First-principles data

Crystal	Case	Functional	Remark	Franck-Condon photoionization energy for electron release from charge -5 [eV]
baddeleyite-type hafnium(IV) oxide	point defect As_Hf, net spin 1 μB at charge -4 and 0 μB at charge -5	r²SCAN	it has rearranged away from the named sites; one charge is never the lowest (negative U); such energies were too low in their lab check	1.58